Simulation summary

Q: What does r²SCAN give for Hf₃TiO₈ (I4̄2m, no. 121)?
A: The calculated widest band gap in the vicinity of the Fermi level is 3.825 eV and the calculated energy separation between the highest filled and lowest empty states is 3.825 eV.

Task: estimate the GGA-PBE result for silicon-site antimony (Sb_Si) in Ru₄GeSi₃ (R3, no. 146) (1 out of 12) (remark: doubtful: it includes the strain energy of another functional's geometry).
Answer: substitution energy 1.99 eV

Q: What does PET-OMAD-S (machine-learned potential) give for the (010) surface of MgSiAs2 (Pna21) (8.4 Å film)?
A: The surface energy per unit area is 0.59 J/m^2.

Task: estimate the GGA-PBE result for the (001) surface plane of maslovite (PtBiTe) (10.2 Å thin film).
Answer: surface energy per unit area 0.37 J/m^2

Q: What does PET-OMAD-S+D3(BJ) (machine-learned potential) give for Cd5HgS3TeSe2 (Pm)?
A: The atomic volume is 26.5 Å^3/atom.

Q: What does LDA give for NiCo₂Ge₂ (P3m1, no. 156)?
A: The formation energy is -0.25 eV atom⁻¹.

Q: What does LDA give for the (110) surface of cubic KBH4 (F-43m) (9.4 Å film)?
A: The surface energy per unit area is 0.31 J/m^2.

Q: What does GGA-PBE give for TiCd (P4/nmm)?
A: The density of states within about 0.2 eV of the Fermi energy is 0.581 states/eV per atom.

Task: estimate the MACE-MPA-0 (machine-learned potential) result for Co2Cu3 (R-3m).
Answer: incompressibility 157 GPa

Q: What does PET-OMat-S (machine-learned potential) give for MoSi₂C₃ (Imm2, no. 44)?
A: The atomic volume is 11.3 Å^3/atom.

Q: What does GGA-PBEsol give for a neutral antimony vacancy (V_Sb) (next to 1 Ga and 3 In) in InGaPSb (R3m, no. 160) (32 atoms per supercell, pure elements as reference) (remark: doubtful)?
A: The defect formation energy is 1.27 eV.

Task: estimate the GGA-PBEsol result for the ScZnAlO₄ (112̄0) surface (R3m, no. 160) (4.8 Å thin film).
Answer: calculated E_g^dir 2.949 eV

Q: What does GGA-PBE give for a neutral B-on-P antisite (site 1 of 2) in AlB2As2P (P3m1) (48-atom cell, from the pure elements) (remark: doubtful: it includes the strain energy of another functional's geometry)?
A: The defect formation energy is 2.01 eV.

Task: estimate the GGA-PBEsol result for the Nb₂GeS (010) surface (Imm2, no. 44) (3.5 Å thin film).
Answer: work function Φ 4.66 eV

Task: estimate the GGA-PBEsol result for the Pb₅Sb (101̄0) surface (R32, no. 155) (3.4 Å thin film).
Answer: mean nearest-neighbor separation 3.203 Å, z_max − z_min of the slab's atomic positions 1.716 Å and minimum distance between any two atoms 3.068 Å

Task: estimate the GLLB-SC result for a sheet of SnPtS₂Se₂ (Pm, no. 6) (1-layer slab).
Answer: calculated E_g^dir 1.958 eV

Q: What does PBE+D3(BJ) give for a sheet of tetragonal SnO (4-layer)?
A: The cleavage energy E_cl is 0.58 J/m^2.

Q: What does r²SCAN give for a sheet of Sn₂Ge₆S₃Se₅ (remark: doubtful: it relaxed to a cell whose proportions differ from the given one's by over 8%)?
A: The conduction band minimum below the vacuum level is 3.64 eV.

Task: estimate the HSE06@PBE result for the wurtzite CdTe (112̄0) surface (P6₃mc, no. 186) (6.9 Å thin film).
Answer: conduction band minimum below the vacuum level 3.35 eV
In the lab, CdTe (zinc blende, F-43m) shows an electron affinity of 4.28 eV (300 K).

Task: estimate the PW91 result for the HfZrN₂ (010) surface (C2/m, no. 12) (4.8 Å thin film).
Answer: calculated E_gap 0.00 eV

Task: estimate the SevenNet-0 (machine-learned potential) result for a neutral aluminum vacancy (V_Al) in AlN (F4̄3m, no. 216) (N-rich limit, 32-atom supercell).
Answer: defect formation energy 6.57 eV

Task: estimate the PW91 result for the (101̄0) surface plane of zincite (ZnO) (11.2 Å thin film) (remark: doubtful: it includes the strain energy of another functional's geometry).
Answer: surface energy per unit area 0.94 J/m^2

Task: estimate the GGA-PBEsol result for the Nb₂CrFe (110) surface (P4/mmm, no. 123) (6.5 Å thin film).
Answer: mean nearest-neighbor separation 2.563 Å, z_max − z_min of the slab's atomic positions 4.404 Å and minimum distance between any two atoms 2.466 Å

Q: What does MACE-MPA-0 (machine-learned potential) give for CuBiO₃ (R3̄c, no. 167)?
A: The formation energy is -0.92 eV atom⁻¹.